DFT results

r2SCAN gives ordered K1.5Li1.5P (No. 166) (temperature: 500, phases: crystal) a volume of the crystal at 500 K, by ab initio dynamics of 28.18 Å³ per atom.